First-principles data

Compound  Case  Functional  Remark  Result
amorphous In-Ga oxide (In:Ga = 1:2)  O atom (bonded to 2 In and 1 Ga; 2.80 Å from the defect) at an O vacancy holding one H (charge -1; as H on metal; the missing O was bonded to 4 In; nearest metals In at 2.0 Å, In at 2.1 Å, In at 2.2 Å, In at 2.8 Å and Ga at 3.3 Å)  LAK on r2SCAN geometries  such values missed their lab check; a learned potential made the glass; metals trap two of the electrons, and in HSE06 such forms are almost never as stable as charge +1  electric quadrupole coupling constant C_Q of the O-17 nucleus 5.15 MHz
InGaZnO4 (amorphous, low density, 5.53 g/cm³)  O atom (bonded to 1 In, 1 Ga and 1 Zn; 2.38 Å from the defect) at an O vacancy holding one H (charge +1; as H on metal; the missing O was bonded to 3 In and 1 Ga; nearest metals Ga at 1.9 Å, In at 2.3 Å, In at 2.4 Å, In at 2.5 Å and In at 3.0 Å)  HSE06 on r2SCAN geometries  such values missed their lab check; a learned potential made the glass  electric quadrupole coupling constant C_Q of the O-17 nucleus 4.74 MHz
amorphous In-Ga-Zn-O (In:Ga:Zn = 1:2:1)  O atom (bonded to 1 In and 2 Ga at 1.86 to 2.14 Å), undefected host, quenched structure no. 4  r2SCAN  such values missed their lab check; a learned potential made the glass  electric quadrupole coupling constant C_Q of the O-17 nucleus 6.53 MHz; η (EFG) 0.08
amorphous In-Ga-Zn oxide (In:Ga:Zn = 5:1:3)  O atom (bonded to 1 In and 3 Zn; 3.72 Å from the defect) at an O vacancy (charge +2; the missing O was bonded to 2 In, 1 Ga and 1 Zn; nearest metals In at 2.3 Å, In at 2.3 Å, Zn at 2.5 Å, Ga at 2.9 Å and In at 3.3 Å)  HSE06 on r2SCAN geometries  such values missed their lab check; a learned potential made the glass; the structure isn't a minimum in HSE06; includes a lasting rearrangement of the glass  electric quadrupole coupling constant C_Q of the O-17 nucleus 3.14 MHz
amorphous In-Ga-Zn-O (In:Ga:Zn = 3:1:2)  O atom (bonded to 1 In, 1 Ga and 1 Zn at 1.86 to 2.17 Å), undefected host, quenched structure no. 1  HSE06 on r2SCAN geometries  such values missed their lab check; a learned potential made the glass  electric quadrupole coupling constant C_Q of the O-17 nucleus 2.89 MHz
amorphous In-Ga-Zn-O (In:Ga:Zn = 2:1:1)  O atom (bonded to 2 In and 2 Zn; 3.34 Å from the defect) at an O vacancy holding one H (charge +1; as H on metal; the missing O was bonded to 3 In and 1 Zn; nearest metals Zn at 1.9 Å, In at 2.1 Å, In at 2.5 Å, In at 2.6 Å and Zn at 3.5 Å)  r2SCAN  such values missed their lab check; a learned potential made the glass  electric quadrupole coupling constant C_Q of the O-17 nucleus -2.33 MHz; η (EFG) 0.65
amorphous ternary oxide containing indium and zinc in a mole ratio of 1 to 1  O atom (bonded to 2 In and 1 Zn at 1.91 to 2.05 Å), undefected host, quenched structure no. 1  r2SCAN  such values missed their lab check; a learned potential made the glass  electric quadrupole coupling constant C_Q of the O-17 nucleus 5.20 MHz; η (EFG) 0.77
amorphous In-Ga-Zn-O (In:Ga:Zn = 4:2:3)  O atom (bonded to 2 In, 1 Ga and 1 Zn; 3.07 Å from the defect) at an O vacancy holding two H (charge +2; as one H on metal and a hydroxyl; the missing O was bonded to 3 In; nearest metals In at 2.1 Å, In at 2.5 Å, Zn at 2.8 Å, In at 2.9 Å and Zn at 3.4 Å)  HSE06 on r2SCAN geometries  such values missed their lab check; a learned potential made the glass  electric quadrupole coupling constant C_Q of the O-17 nucleus 2.78 MHz
amorphous In-Ga-Zn-O (In:Ga:Zn = 2:1:2)  O atom (neighbours In at 2.08 Å (which has 4 O), In at 2.10 Å (6 O), In at 2.12 Å (6 O); 3.67 Å from the defect) at interstitial H (charge -1; as H on metal; nearest metals In at 1.8 Å, Zn at 1.8 Å, In at 3.0 Å, Zn at 3.1 Å and Zn at 3.2 Å)  HSE06 on r2SCAN geometries  such values missed their lab check; a learned potential made the glass; usually not the lowest form at this charge  electric quadrupole coupling constant C_Q of the O-17 nucleus 4.96 MHz; η (EFG) 0.46
amorphous In-Ga-Zn-O (In:Ga:Zn = 1:1:4)  O atom (bonded to 1 In and 3 Zn; 3.12 Å from the defect) at interstitial H (charge -1; as a hydroxyl; nearest metals Zn at 2.2 Å, Zn at 2.7 Å, In at 2.7 Å, Zn at 2.7 Å and Zn at 2.8 Å)  HSE06 on r2SCAN geometries  such values missed their lab check; a learned potential made the glass; it may ionize in a larger cell; metals trap two of the electrons, and in HSE06 such forms are almost never as stable as charge +1  electric quadrupole coupling constant C_Q of the O-17 nucleus 3.46 MHz
amorphous In-Ga-Zn-O (In:Ga:Zn = 4:1:1)  O atom (bonded to 3 In and 1 Zn; 3.20 Å from the defect) at interstitial H (charge +1; as a hydroxyl; nearest metals Ga at 2.5 Å, In at 2.5 Å, In at 2.5 Å, Zn at 2.7 Å and In at 3.3 Å)  LAK on r2SCAN geometries  such values missed their lab check; a learned potential made the glass  electric quadrupole coupling constant C_Q of the O-17 nucleus -1.28 MHz
amorphous In-Ga-Zn oxide (In:Ga:Zn = 1:3:2)  O atom (bonded to 1 In and 2 Ga; 3.95 Å from the defect) at interstitial H (charge +1; as a hydroxyl; nearest metals Ga at 2.5 Å, Ga at 2.6 Å, In at 2.9 Å, In at 3.3 Å and Zn at 3.5 Å)  r2SCAN  such values missed their lab check; a learned potential made the glass  electric quadrupole coupling constant C_Q of the O-17 nucleus 5.08 MHz; η (EFG) 0.63
amorphous ternary oxide containing indium and zinc in a mole ratio of 1 to 2  O atom (bonded to 2 In and 2 Zn; 3.39 Å from the defect) at interstitial H (charge -1; as H on metal; nearest metals Zn at 1.7 Å, Zn at 1.8 Å, In at 2.1 Å, Zn at 3.1 Å and Zn at 3.7 Å)  LAK on r2SCAN geometries  such values missed their lab check; a learned potential made the glass; usually not the lowest form at this charge; the sign means little, as η is near 1  electric quadrupole coupling constant C_Q of the O-17 nucleus -3.60 MHz
amorphous In-Ga-Zn-O (In:Ga:Zn = 1:1:2)  O atom (bonded to 2 In and 2 Zn; 3.62 Å from the defect) at an O vacancy holding two H (charge +2; as one H on metal and a hydroxyl; the missing O was bonded to 3 In and 1 Zn; nearest metals Zn at 1.9 Å, In at 2.0 Å, In at 2.3 Å, In at 2.9 Å and Zn at 3.7 Å)  LAK on r2SCAN geometries  such values missed their lab check; a learned potential made the glass  electric quadrupole coupling constant C_Q of the O-17 nucleus 2.16 MHz
amorphous ternary oxide containing gallium and zinc in a mole ratio of 1 to 1  O atom (bonded to 2 Ga and 2 Zn; 3.93 Å from the defect) at interstitial H (charge -1; as a hydroxyl; nearest metals Zn at 2.5 Å, Ga at 2.6 Å, Zn at 2.6 Å, Zn at 2.6 Å and Zn at 2.6 Å)  HSE06 on r2SCAN geometries  such values missed their lab check; a learned potential made the glass; it may ionize in a larger cell; metals trap two of the electrons, and in HSE06 such forms are almost never as stable as charge +1; includes a lasting rearrangement of the glass  electric quadrupole coupling constant C_Q of the O-17 nucleus 3.28 MHz
amorphous In-Zn oxide (In:Zn = 1:5)  O atom (bonded to 4 Zn; 3.19 Å from the defect) at interstitial H (charge -1; as H on metal; nearest metals Zn at 1.6 Å, Zn at 1.7 Å, Zn at 2.7 Å, Zn at 2.7 Å and Zn at 2.8 Å)  HSE06 on r2SCAN geometries  such values missed their lab check; a learned potential made the glass; usually not the lowest form at this charge; the sign means little, as η is near 1  electric quadrupole coupling constant C_Q of the O-17 nucleus -3.27 MHz